DFT results

With r2SCAN, we obtain for Ge₂LaNaSe₄ (Cm, #8) a formation enthalpy of -1.09 eV/atom.